Calculated properties

| formula | symmetry | system | theory | remark | result |
|---|---|---|---|---|---|
| amorphous ternary oxide containing indium and zinc in a mole ratio of 2 to 1 | - | Zn atom (bonded to 4 O at 1.97 to 2.04 Å), quenched sample no. 7, free of defects | DFT-r2SCAN | such values missed their lab check; a learned potential made the glass | quadrupole coupling C_Q of ⁶⁷Zn 13.9 MHz; field-gradient asymmetry η 0.49 |
| H loss from adsorbed AlH(CH3)2 to give Al(CH3)2* and H* on the Al/Ir termination of IrAl(110) after preadsorption of 7.8 Cl atoms nm⁻² | - | periodic surface cell of 1.02 square nanometres | harmonic transition-state theory on RPBE//rev-vdW-DF2 | the saddle has no imaginary mode on a rigid slab; the layer rearranges into a higher form than its reference, and a lower one may exist; any barrier to entering the layer is left out; the saddle is mainly another motion than the bond's breaking | log10 of the reaction probability per collision from the gas (300 °C, if the layer doesn't block it) -3.0 |
| 4H-SiC | P63mc | Ge on Si's site next to Mg on Si's site, on the hexagonal site of Si and the quasi-cubic site of Si, net spin 3 μB at charge +1 and 2 μB at charge 0 | DFT-HSE06 | the pair isn't bound at some charges; such values missed their lab check | relaxation energy (charge +1, from the geometry of charge 0) 0.29 eV; Huang Rhys factor (charge +1, from the geometry of charge 0) 4.5; effective phonon energy (charge +1, along the +1/0 configuration coordinate) 54 meV; relaxation energy (charge 0, from the geometry of charge +1) 0.31 eV; Huang Rhys factor (charge 0, from the geometry of charge +1) 4.5; effective phonon energy (charge 0, along the +1/0 configuration coordinate) 59 meV |
| monoclinic HfO2 | P21/c | point defect Os_Hf, charge +3, spin 1/2, about C1 symmetry, nucleus: O with 1 Os at 1.95 Å and 3 Hf at 2.23 to 2.37 Å, 1.95 Å from the atom with the most spin | PBEsol on HSE06 geometries | - | isotropic ¹⁷O hyperfine coupling a -1.63 MHz; axial ¹⁷O hyperfine coupling b (A∥ = a + 2b) -8.50 MHz; quadrupole coupling eQVzz/h of ¹⁷O -5.44 MHz; net spin on the atom (in its Voronoi cell) 0.050 electrons |
| amorphous ternary oxide containing gallium and zinc in a mole ratio of 2 to 1 | - | O atom (neighbours Ga at 1.80 Å (which has 4 O), Zn at 1.92 Å (4 O), Zn at 1.93 Å (5 O)), pristine structure from quench run 2, 1 eV line broadening, absolute energy scale set by the measured peak of ZnO | r2SCAN with half a core hole | not checked against measurements; a learned potential made the glass | peak cross-section of the O K-edge absorption (1st of 2 peaks) 1.20 Mb; peak cross-section of the O K-edge absorption (2nd of 2 peaks) 0.41 Mb |
| a single Y adatom on monolayer MoTe2 | - | - | r2SCAN+rVV10 | this method missed its lab check on metal adatoms | adsorption energy from the free atom (negative if bound) -2.015 eV |
| initially unpassivated iridium (100) surface with chlorine adsorbed to an areal density of 0.9 atoms/nm² | - | in-plane supercell area: 1.18 nm2 | r2SCAN+rVV10 | - | number of broken back bonds in the cell 0 |
| gas-phase ion-pair formation e⁻ + TiCl(NMe2)2 → TiCl(NMe2)⁻ + NMe2⁺ (rearranged) + e⁻ | - | - | B2GP-PLYP-D3(BJ)//ωB97X-D3(BJ) | not checked against measurements; a ground state's spin is unsure; spin-contaminated | thermochemical threshold energy at 0 K 8.82 eV |